DFT results

1. chalcopyrite lithium indium ditelluride: MPB, on r²SCAN+rVV10 with the gap of HSE06 shortest wavelength with anomalous dispersion in a waveguide 902 nm